Computed values

Compound & Case & Method & Remark & ΔH(298 K) relative to separated reactants [kJ/mol] \\
\hline
reactant complex of the gas-phase ligand exchange Ru(EtCp)(dmpd) + Al(CH3)3 → Ru(dmpd)(CH3) + Al(EtCp)(CH3)2 & singlet; dmpd: 2,4-dimethylpentadienyl & PW6B95-D3(BJ)//ωB97X-D3(BJ) & not checked against measurements & -59.3 \\
the reactant complex of the gas-phase insertion SiH3CH3 + SiH2 → CH3SiH2SiH3 & singlet & PBE0-D3(BJ)//ωB97X-D3(BJ) & not checked against measurements & -74.5 \\
the reactant complex of the gas-phase ligand exchange MoOCl4 + AlH(CH3)2 → MoH(O)Cl3 + Al(CH3)2Cl & singlet & r²SCAN-D4//ωB97X-D3(BJ) & not checked against measurements & -36.4 \\
product-side complex in the gas-phase protolytic ligand exchange Hf(CH$_{3}$O)$_{4}$ + HCl → Hf(CH$_{3}$O)$_{3}$Cl + CH$_{3}$OH & singlet & ωB97M-V//ωB97X-D3(BJ) & not checked against measurements & -96.4 \\
pre-reaction complex of the gas-phase oxidative addition RhCl(PF3)2 + SiH2Cl2 → RhH(SiHCl2)Cl(PF3)2 & singlet & ωB97M-V//ωB97X-D3(BJ) & not checked against measurements & -75.5 \\
an intermediate of the gas-phase ligand exchange NbI5 + AlCl3 → NbClI4 + AlCl2I & singlet, with both the old and the new bonds & PW6B95-D3(BJ)//ωB97X-D3(BJ) & not checked against measurements & -101.1 \\
reactant complex of the gas-phase reaction Ru(dmbd)(CO)2 + SiH3NHSiH3 → RuH(N(SiH3)2)(dmbd)(CO)2 & singlet; second reactant: a molecular model of an imide bridge; surface modeled: silicon nitride; dmbd: 2,3-dimethylbutadiene & PW6B95-D3(BJ)//ωB97X-D3(BJ) & not checked against measurements & -106.2 \\
reactant complex of the gas-phase abstraction Ru(CH2CHCHCH2)(PhEt) + Cl → Ru(cyclo[C(CHCH3)CHCHCHCHCH])(CH2CHCHCH2) + HCl & doublet; PhEt: ethylbenzene & r²SCAN-D4//ωB97X-D3(BJ) & not checked against measurements & -181.7 \\
pre-reaction complex of the gas-phase insertion IrCl3 + SiH2 → Ir(SiH2Cl)Cl2 & triplet & ωB97M-V//ωB97X-D3(BJ) & not checked against measurements; strong spin-orbit coupling is left out & -275.2 \\
product complex of the gas-phase protolysis IrCp(CO)2 + N2H4 → Ir(NH2NH)(CO)2 + CpH & singlet & PW6B95-D3(BJ)//ωB97X-D3(BJ) & not checked against measurements & 77.2 \\
product complex for the gas-phase ligand-exchange reaction RhCl(PF3)2 + AlH3 → RhH(PF3)2 + AlH2Cl & singlet & PBE0-D3(BJ)//ωB97X-D3(BJ) & not checked against measurements & -286.9 \\
intermediate in the gas-phase ligand-exchange reaction Co(CH2CHCH2)(CO)3 + AlCl3 → CoCl(CO)3 + Al(CH2CHCH2)Cl2 & singlet, with both the old and the new bonds & PBE0-D3(BJ)//ωB97X-D3(BJ) & not checked against measurements & -36.2 \\
the reactant complex of the gas-phase ligand exchange IrCl3 + BH3 → IrHCl2 + BH2Cl & triplet & ωB97M-V//ωB97X-D3(BJ) & not checked against measurements; strong spin-orbit coupling is left out & -112.1 \\
reactant complex of the gas-phase abstraction CuCl + SiH3 → Cu + SiH3Cl & doublet & PW6B95-D3(BJ)//ωB97X-D3(BJ) & not checked against measurements & -120.1 \\
the reactant complex of the gas-phase protolysis Al(CH3)2Cl + H2O2 → Al(CH3)2(OOH) + HCl & singlet & r²SCAN-D4//ωB97X-D3(BJ) & not checked against measurements & -88.0 \\
MoCl$_{4}$·HN(CH$_{3}$)$_{2}$ adduct preceding gas-phase protolysis to Mo(N(CH$_{3}$)$_{2}$)Cl$_{3}$ and HCl & triplet & PBE0-D3(BJ)//ωB97X-D3(BJ) & not checked against measurements & -118.4 \\
the product complex of the gas-phase ligand exchange MoOCl3 + Al(CH3)3 → MoO(CH3)Cl2 + Al(CH3)2Cl & doublet & PW6B95-D3(BJ)//ωB97X-D3(BJ) & not checked against measurements & -179.7 \\
the reactant complex of the gas-phase addition MoO2I2 + HCHO → Mo(HCOO)(OH)I2 & singlet & r²SCAN-D4//ωB97X-D3(BJ) & not checked against measurements & -26.6 \\
the reactant complex of the gas-phase reaction MoCl5 + Si(NH2)(OSiH3)3 → Mo(NH2)Cl4 + SiCl(OSiH3)3 & doublet; second reactant: a molecular model of an amino group on oxide; surface modeled: silicon oxynitride & r²SCAN-D4//ωB97X-D3(BJ) & not checked against measurements & -95.5 \\
the reactant complex of the gas-phase reaction Ru(chd)(CO)2 + B(OH)(OSiH3)2 → RuH(OB(OSiH3)2)(chd)(CO)2 & singlet; second reactant: a molecular model of boron's hydroxyl; surface modeled: silica; chd: 1,3-cyclohexadiene & ωB97M-V//ωB97X-D3(BJ) & not checked against measurements & -64.8 \\
the product complex of the gas-phase silylation Cu(hfac)(vtms) + SiH4 → Cu(SiH3)(vtms) + Hhfac & singlet; Hhfac: hexafluoroacetylacetone (enol), hfac: hexafluoroacetylacetonate, vtms: vinyltrimethylsilane, SiC5H12 & PW6B95-D3(BJ)//ωB97X-D3(BJ) & not checked against measurements & 106.2 \\
pre-reaction complex of the gas-phase insertion PtCl2(CO)2 + SiH2 → Pt(SiH2Cl)Cl(CO)2 & singlet & ωB97M-V//ωB97X-D3(BJ) & not checked against measurements & -66.0 \\
reactant complex of the gas-phase reaction Al(CH3CH(CH3)O)(CH3)2 + HOSiH2OSiH2OH → Al(OSiH2OSiH2OH)(CH3)2 + CH3CH(CH3)OH & singlet; second reactant: a molecular model of a pair of neighbouring silanols; surface modeled: silica & PBE0-D3(BJ)//ωB97X-D3(BJ) & not checked against measurements & -114.4 \\
intermediate of the gas-phase protolysis Pt(MeCp)(CH3)3 + HI → Pt(MeCp)(CH3)2I + CH4 & singlet, whose only reacting bonds are the old Pt-C and the new H-C & PBE0-D3(BJ)//ωB97X-D3(BJ) & not checked against measurements & 65.7 \\
reactant complex of the gas-phase reaction CH3CH2OH + Si(OH)3(Si(OH)3) → SiH(OH)3 + Si(OH)3(OCH2CH3) & singlet; second reactant: a molecular model of an oxygen vacancy, which is an Si-Si bond; surface modeled: silica & r²SCAN-D4//ωB97X-D3(BJ) & not checked against measurements & -48.4 \\
complex of Mo(SiH$_{3}$)Cl$_{3}$ with SiH$_{3}$Cl resulting from gas-phase silyl group transfer between MoCl$_{4}$ and Si$_{2}$H$_{6}$ & triplet & ωB97M-V//ωB97X-D3(BJ) & not checked against measurements & -23.6 \\
product complex of the gas-phase protolysis Ir(acac)(CO)2 + HI → IrI(CO)2 + Hacac & singlet; Hacac: acetylacetone (enol), acac: acetylacetonate & PW6B95-D3(BJ)//ωB97X-D3(BJ) & not checked against measurements & -65.0 \\
the product complex of the gas-phase abstraction Ni(tmeda)Cl2 + H → Ni(tmeda)Cl + HCl & doublet; tmeda: tetramethylethylenediamine & r²SCAN-D4//ωB97X-D3(BJ) & not checked against measurements & -108.8 \\
pre-reaction complex of the gas-phase ligand exchange RhCl(PF3)2 + Si2H6 → RhH(PF3)2 + SiH3SiH2Cl & singlet & PBE0-D3(BJ)//ωB97X-D3(BJ) & not checked against measurements & -100.1 \\
intermediate of the gas-phase reaction HfCpCl3 + SiH3OSiOSiH3 → Hf(SiCl(OSiH3)2)CpCl2 & singlet, with both the old and the new bonds; second reactant: a molecular model of a twofold Si, which is a silylene; surface modeled: silica & r²SCAN-D4//ωB97X-D3(BJ) & not checked against measurements & -68.7 \\
the product complex of the gas-phase reaction Al(CH3)3 + SiH(NH2)3 → AlH(CH3)2 + Si(CH3)(NH2)3 & singlet; second reactant: a molecular model of a hydride on nitride; surface modeled: silicon nitride & ωB97M-V//ωB97X-D3(BJ) & not checked against measurements & -117.3 \\
reactant complex of the gas-phase abstraction Co(tmeda)Cl2 + H → Co(tmeda)Cl + HCl & triplet; tmeda: tetramethylethylenediamine & PBE0-D3(BJ)//ωB97X-D3(BJ) & not checked against measurements & -82.2 \\